First-principles data

| crystal | system | functional | remark | ¹⁷O A_iso [MHz] | ¹⁷O dipolar hyperfine coupling T (A∥ = a_iso + 2T) [MHz] | Voronoi spin population of the atom [electrons] |
|---|---|---|---|---|---|---|
| baddeleyite-type HfO2 | N–S complex (N(O)–S(O)), charge 0, spin 1/2, on the O site with 4 Hf at a mean 2.20 Å and the O site with 3 Hf at a mean 2.08 Å, about C1 symmetry, nucleus: O with 4 Hf at 2.14 to 2.30 Å, 5.36 Å from the atom with the most spin | PBEsol on HSE06 geometries | this charge is never the stable one | -5.89 | -2.38 | 0.019 |